Calculated properties

## cubic strontium hexafluorogermanate (SrGeF6) (space group Fm-3m), -2.4% (111) biaxial strain
PBEsol results
remark: without LO-TO splitting
highest optical phonon frequency at Γ: 642 cm⁻¹